| crystal | space group | system | theory | remark | result |
|---|---|---|---|---|---|
| amorphous Si2Y2O7 on 4H-SiC | - | - | r2SCAN with hybrid band edges | a learned potential made the glass; this method failed a lab check: barrier for electrons | conduction band discontinuity (barrier for electrons) 1.43 eV |
| Ga₀.₈₁₂₅In₀.₁₈₇₅Sb–In₀.₁₈₇₅Al₀.₈₁₂₅As₀.₅Sb₀.₅ heterointerface, strained to GaSb (001) | - | - | HSE06 with spin–orbit coupling | - | CBO (In0.1875Al0.8125As0.5Sb0.5 relative to Ga0.8125In0.1875Sb) 0.321 eV; VBO (Ga0.8125In0.1875Sb relative to In0.1875Al0.8125As0.5Sb0.5) 0.653 eV; calculated energy gap of Ga0.8125In0.1875Sb 0.425 eV; calculated energy gap of In₀.₁₈₇₅Al₀.₈₁₂₅As₀.₅Sb₀.₅ 1.40 eV |
| Hf2IrZn | Fm-3m | partner: sapphire(0001) | r2SCAN | - | r2SCAN-calculated adhesion work of the interface with (0001) sapphire 3.35 J/m2 |
| TiO₂ (110) (P4₂/mnm) deposited on cubic ZrO₂ (110) | - | - | r2SCAN+rVV10 with HSE06 band edges | - | VBO (TiO₂ relative to ZrO₂) 0.248 eV; CBO (TiO₂ relative to ZrO₂) -1.37 eV |